According to RPBE ΔSCF on r2SCAN+rVV10 geometries, a surface Ti atom (bonded to 5 N, and to N of the adsorbate; 0.1 Å below the adsorbate-free surface's top heavy atom) beside intact adsorbed NH3 on bare TiN(100) (coverage 0.86 per nm²) (remark: its lab check passed, but had no case like this; its calibration, in a metal, may not carry over) has a Ti 2p3/2 core-level binding energy (CLBE, Fermi-level reference, aligned to one measured peak) of 454.87 eV.